HSE run on alpha-quartz SiO2, hydrogen-arsenic pair (H_{i}–As_{Si}), μ_tot(q = +1) = 1 μB, μ_tot(q = 0) = 0 μB, q = +1 in a metastable atomic configuration (remark: it has rearranged away from the named sites; one charge is never the lowest (negative U); such values missed their lab check) finished: emission FWHM at 0 K for electron capture in charge state +1 = 0.58 eV
HISS run on m-ZrO2, substitutional osmium on the zirconium site, net spin moment: 1 μB for charge +3, 2 μB for charge +2 (remark: such values missed their lab check) finished: emission FWHM at 0 K for electron capture in charge state +3 = 0.55 eV
DD-r²SCAN run on monoclinic HfO2 in P21/c, C on O's site, on the O site with 3 Hf neighbours at a mean 2.08 Å, net spin 0 μB at charge +4 and 1 μB at charge +3, in a metastable form at charge +3 (remark: it has rearranged away from the named sites; such values missed their lab check) finished: emission FWHM at 0 K for electron capture in charge state +4 = 0.50 eV
r²SCAN run on α-Al2O3 in R-3c, interstitial Rh, net spin 0 μB at charge +3 and 1 μB at charge +2, in a metastable form at charge +2 (remark: such values missed their lab check) finished: emission FWHM at 0 K for electron capture in charge state +3 = 0.77 eV, emission FWHM at 0 K for hole capture in charge state +2 = 0.76 eV